DFT results

Q: What does LAK on r²SCAN geometries give for a Zn atom (neighbours O at 1.92, 1.99 and 2.07 Å; H at 1.61 Å; nearest metal Zn at 2.74 Å; 1.61 Å from the defect) at interstitial H (charge -1; as H on metal; nearest metals Zn at 1.6 Å, Zn at 1.7 Å, In at 3.0 Å, Zn at 3.3 Å and In at 3.4 Å) in amorphous In-Zn oxide (In:Zn = 2:1) (remark: such values missed their lab check; a learned potential made the glass; usually not the lowest form at this charge)?
A: The ⁶⁷Zn quadrupole coupling C_Q (eQV_zz/h) is -23.3 MHz and the electric-field-gradient (EFG) asymmetry η is 0.52.

Q: What does binary-encounter-Bethe (BEB) theory on Hartree-Fock orbitals with an ωB97M-V threshold give for gaseous InClBr (name: bromochloroindium) (remark: not checked against measurements)?
A: The electron-impact ionization rate constant (Maxwellian EEDF, Te = 2 eV) is 3.5e-16 m³/s, the electron-impact ionization rate constant (Maxwellian EEDF, Te = 3 eV) is 2.8e-15 m³/s, the electron-impact ionization rate constant (Maxwellian EEDF, Te = 5 eV) is 1.8e-14 m³/s and the electron-impact ionization rate constant (Maxwellian EEDF, Te = 10 eV) is 8.5e-14 m³/s.

Q: What does r²SCAN+rVV10 give for butanal adsorbed on Co(0001), with a full layer of H in fcc hollows (molecular adsorption, coverage 1.19 nm⁻²) (remark: at best metastable, as a reacted form is lower in r2SCAN+rVV10)?
A: The Bader charge on the adsorbate (net, positive for electron loss) is -0.03 e, the adsorbate-induced work-function shift, Δφ is -0.26 eV and the magnitude of the net Hirshfeld spin moment on the adsorbate is 0.00 Bohr magnetons.

Q: What does r²SCAN give for H_i in α-alumina (at the lowest point of the migration energy curve) (remark: not checked against measurements)?
A: The V_rel (q = -1, EF = VBM) is 5.3 Å^3 and the relaxation volume in charge state -1 with the Fermi level at the conduction band minimum is -2.7 Å^3.

Q: What does PBE0-D3(BJ)//ωB97X-D3(BJ) give for the gas-phase dissociative ionization e⁻ + ZnEt2(NHMe2) → ZnEt2 + HNMe2⁺ + 2 e⁻ (remark: not checked against measurements)?
A: The 0 K thermochemical limit for the reaction is 8.47 eV.

Task: estimate the RPBE//rev-vdW-DF2 result for HCOO adsorbed on Ru(0001) precovered with 1.3 PhEt per nm² (1.59 nm² cell, PhEt: ethylbenzene) (remark: the same calculation in rev-vdW-DF2 missed its lab check on clean surfaces).
Answer: formation energy (gas-phase references: H2O, CH4, H2) 1.58 eV

Q: What does HSE06-D3(BJ)//r²SCAN+rVV10 give for the reaction O-H* + MoCl5 → O-MoCl4* + HCl at a full inhibitor layer of bis(dimethylamino)dimethylsilane (bound by SiMe2(NMe2)2 + H* → SiC4H12N* + C2H7N; 0.7 per nm²) on amorphous SiO2 with a methylated surface, used as a model of SiOCH, having 2.8 Si-CH3 and 1.4 OH per square nanometer (1.45 nm² supercell) (remark: not checked against measurements; one patch of a glass that a learned potential made; the slab may have a lower form)?
A: The reaction energy to the adsorbed products, relative to the separated reactants is 0.62 eV and the reaction energy to the fully separated products, referenced to the separated reactants is 0.85 eV.

Task: estimate the PBEsol + a wind-force scattering model result for a single Al self-diffusion hop by the vacancy mechanism in vanadium trialuminide (I4/mmm) (Al(4d) → equivalent Al(4d) in the Al3Ti-type (D0_22) structure, d = 2.65 Å, jump vector (-0.5, 0.5, 0) in units of a, b, c) (remark: the same calculation in r2SCAN missed its lab check; the scattering model may not suit this case; may be far off, as the crystal has few carriers; its sign is often wrong in transition metals).
Answer: electron-wind parameter K = ρZ_wind for I ∥ jump vector, counted negative when the wind drives the atom along the electron flow -119 micro-ohm cm

Task: estimate the r²SCAN+rVV10 result for the reaction Mo(CO)6 → Mo(CO)5* + CO* (dissociative adsorption) on unpassivated Cu(111) surface (0.88 nm² surface cell).
Answer: ZPE correction to the adsorption energy of the unreacted adsorbed state -0.06 eV and change in zero-point energy from the separated reactants to the product -0.04 eV

Q: What does r²SCAN+rVV10//rev-vdW-DF2 give for Co(CH2CHCH) on Si-terminated CoSi2(111) (remark: the same calculation in rev-vdW-DF2 missed its lab check)?
A: The ΔEf (vs. Co(s), CH4(g), H2(g)) is 2.85 eV.

Task: estimate the rev-vdW-DF2 on r²SCAN+rVV10 geometries result for Cu adatom on free-standing graphene with a 21.8° tilt grain boundary of pentagon-heptagon pairs (remark: the same calculation in r2SCAN+rVV10 missed its lab check).
Answer: adsorption energy at the most stable site, relative to the isolated atom (positive = bound) 0.66 eV, energy at the penetration transition state, referenced to the free atom 4.53 eV, energy of the lowest-energy site referenced to the adatom on the pristine sheet -0.28 eV and relative energy of the pass-through transition state (zero: adatom on pristine sheet) 4.91 eV

Task: estimate the PBE0-D3(BJ)/SMD//B3LYP-D4 with 12 explicit outer waters result for the aqueous half-reaction [Ge(OH)4] + 2 H⁺ + 2 e⁻ ⇌ [Ge(OH)2(H2O)] + H2O (remark: the method's mean absolute error on like measurements is 0.19 V).
Answer: standard half-cell reduction potential versus SHE -0.29 V

Q: What does PBE0-D3(BJ)/SMD//B3LYP-D4 give for F⁻-assisted hydrolysis of the Si–O bond in SiF3-OSi(OH)3 (SiO2 cluster model) in aqueous solution (3 extra explicit H2O, [etchant] = 1 M, associative alternative to the lowest pathway found) (remark: this method missed its lab check)?
A: The free energy of activation ΔG_act (25 °C, max. rise from reactants or any prior minimum) is 68.9 kJ/mol.

Q: What does HSE06 give for Ca on C's site in C (Fd-3m)?
A: The free-to-bound emission linewidth at 300 K (electron capture in charge state 0) is 0.42 eV.

Task: estimate the PBEsol (partly with r²SCAN force constants) + T-matrix and Boltzmann transport result for B_i in bixbyite indium oxide (Ia-3) (charge +3, defect conc. 1E20 cm-3, w/o free-carrier scattering) (remark: the same calculation in r2SCAN missed its lab check on dopants that give free carriers; the defect's scattering is probably a little low).
Answer: ⟨τph-def⁻¹⟩ at 0.5 THz (IFC perturbation only) 0.23 ns⁻¹, ⟨τph-def⁻¹⟩ at 1 THz (IFC perturbation only) 4.0 ns⁻¹, ⟨τph-def⁻¹⟩ at 1.5 THz (IFC perturbation only) 24 ns⁻¹, ⟨τph-def⁻¹⟩ at 2 THz (IFC perturbation only) 80 ns⁻¹, ⟨τph-def⁻¹⟩ at 3 THz (IFC perturbation only) 140 ns⁻¹ and ⟨τph-def⁻¹⟩ at 4 THz (IFC perturbation only) 130 ns⁻¹

Q: What does optB88-vdW//r²SCAN+rVV10 give for MoO2Cl2 adsorbed on a full inhibitor layer of butanethiol (bound by BuSH → C4H9* + S* + ½ H2; 2.7 per nm²), less one molecule per cell, on bare W(110) (1.48 nm² cell) (remark: not checked against measurements)?
A: The energy of molecular adsorption, with negative values meaning bound is -3.64 eV.

Q: What does RPBE//rev-vdW-DF2 give for IrCl(CO)3(a) + Si(CH3)3(a) → Ir(CO)3(a) + SiCl(CH3)3(a) on an Ir(111) surface?
A: The barrier height from the separately adsorbed reactants is 1.26 eV.

Task: estimate the PBE0-D3(BJ)//ωB97X-D3(BJ) result for the gas-phase dissociative electron attachment e⁻ + TiCl(OMe) → TiCl + OCH3⁻ (remark: not checked against measurements).
Answer: 0 K thermochemical limit for the reaction 3.25 eV

Q: What does r²SCAN give for the B_Si-V_Si associate in diamond cubic silicon (Fd-3m) (lowest-energy structure taken separately for each charge)?
A: The lowest eigenvalue of the elastic dipole tensor in charge state 0 (positive for lattice expansion) is -23.8 eV, the intermediate eigenvalue of the elastic dipole tensor in charge state 0 (positive for lattice expansion) is -9.8 eV and the largest principal value of the elastic dipole tensor in charge state 0 (positive for lattice expansion) is -5.2 eV.

Q: What does scalar-relativistic r²SCAN give for a neutral I atom interacting with a neutral Bi atom in vacuum (lowest-lying electronic state obtained)?
A: The HOMO level at 2.6 Å separation is -5.19 eV.

Task: estimate the transition-state theory on r²SCAN+rVV10 result for the reaction O-H* + HfCp(NMe2)3 → O-Hf(C5H5)(NMe2)2* + HNMe2 (HfCp(NMe2)3 = (cyclopentadienyl)tris(dimethylamido)hafnium) at a full inhibitor layer of 3-hexyne (bound by hexyne + H* → C6H11*; 2.5 per nm²), less one molecule per cell, on a-HfO2 slab with 6.7 surface OH per nm² (surface cell area 1.19 nm², p = 10 Pa) (remark: not checked against measurements; a spectator ligand has slipped on or left its metal; one patch of a glass that a learned potential made; with estimated vibrations).
Answer: log10 of the rate constant of the reverse reaction in s⁻¹ at 250 °C 12.6

Task: estimate the optB88-vdW//rev-vdW-DF2 result for the reaction 4 Ir(acac)3(g) + 5 SiHCl3(g) + 23 H2(g) → Ir4Si5(s) + 12 CH3CHCH2(g) + 12 CH2CO(g) + 15 HCl(g) + 12 H2O(g) (acac: acetylacetonate) (remark: this method missed its lab check, putting depositions too far uphill).
Answer: ΔEel for the reaction 18.53 eV, reaction free energy ΔG(T = 200 °C, pi = 1 bar for each gas) 0.93 eV, reaction free energy ΔG(T = 300 °C, pi = 1 bar for each gas) -2.90 eV and reaction free energy ΔG(T = 400 °C, pi = 1 bar for each gas) -6.62 eV

Q: What does r²SCAN give for a Zn atom (bonded to 4 O; to 5 O without the defect; 3.76 Å from the defect) at an O vacancy (charge 0; the missing O was bonded to 2 In, 1 Ga and 1 Zn; nearest metals Ga at 1.5 Å, In at 1.9 Å, Zn at 2.0 Å, In at 2.6 Å and Ga at 3.0 Å) in In-Ga-Zn oxide (amorphous, 3:1:2 metal atomic ratio) (remark: not checked against measurements; a learned potential made the glass; with the core hole its sign may differ)?
A: The Zn 1s XPS binding energy shift (initial-state approximation) referenced to the mean of all Zn sites in the defect-free film is 0.04 eV and the initial-state chemical shift of the Zn 1s XPS binding energy from the same atom's defect-free value is -0.08 eV.

Q: What does r²SCAN+rVV10 give for wurtzite GaN doped with 16.7% B on the cation sites ((0001) epitaxial film, biaxial strain of +2%, alloy modelled by one Ga40B8N48 SQS, spatially uniform P reversal passing through hexagonal BN-like layers)?
A: The average volume per cation in the transition-state structure is 21.72 Å^3, the axial ratio c/a at the transition state is 1.633 and the computed energy band gap (at the transition state) is 1.9 eV.

Task: estimate the rev-vdW-DF2 result for RhF4 on Rh(111) (remark: this method missed its lab check).
Answer: E_ads (negative if bound) -3.95 eV and ΔEf (vs. Rh(s), HF(g), H2(g)) 1.09 eV

Q: What does a mean-field microkinetic model on RPBE//rev-vdW-DF2 (worse than guessing on published processes) give for IrAl thermal ALD on Al/Ir-terminated IrAl(110) using sequential IrH(PF3)4, Al(N(CH3)2)3 and H2 pulses (doses: 10 Pa for 2 s then 100 Pa for 10 s then 100 Pa for 10 s, with 5 s purges) (remark: this model missed its lab check; growth from the precursor alone may be false; no growth of IrAl, with solid AlN favoured; that may be false, as this functional puts deposition too far uphill; not yet steady)?
A: The net Al gain per ALD cycle at a substrate temperature of 400 °C is 0.15 atoms/nm² and the net Ir gain per ALD cycle at a substrate temperature of 400 °C is 0.00 atoms/nm².

Q: What does ωB97X-D3(BJ) give for gaseous CoI(CO) (name: carbonyliodocobalt)?
A: The zero-point vibrational energy is 0.229 eV, the lowest harmonic vibrational frequency is 40 cm-1 and the highest normal-mode frequency (harmonic) is 2202 cm-1.

Task: estimate the RPBE on rescaled rev-vdW-DF2 geometries result for C diffusion into the Al-terminated RuAl(100) surface (C areal density 1.4 nm⁻², initial state: most stable surface site, final state: most stable subsurface site no deeper than 2.15 Å) (remark: not checked against measurements).
Answer: overall energy barrier without zero-point correction 1.56 eV

Q: What does HSE06 give for Si_i in boron carbide (Cm)?
A: The nearest-neighbor Si-C distance (charge state +4) is 1.83 Å, the nearest-neighbor Si-C distance (charge state +2) is 1.91 Å and the nearest-neighbor Si-B distance (charge state -1) is 1.83 Å.

Q: What does r²SCAN+rVV10//rev-vdW-DF2 give for SiCl3OCH(CH3)2 on the Si/Ti-terminated C54 TiSi2(131) surface (a < b < c setting) (remark: the same calculation in rev-vdW-DF2 missed its lab check)?
A: The E_ads (negative if bound) is -1.27 eV and the formation energy referenced to gas-phase CH4, H2O, SiH4, HCl and H2 is -2.48 eV.

Q: What does ωB97X-D3(BJ) give for gaseous SiH2ClCH3?
A: The total dipole moment is 1.95 D.

Task: estimate the HSE06 result for V_OH defect (one H inside an O vacancy) in amorphous InGaZnO4 (Fermi energy set to the CBM, with respect to ½O2 and ½H2) (remark: a learned potential made the glass; not checked against measurements).
Answer: site-to-site variation (standard deviation) of ΔHf for the defect with charge +1 0.33 eV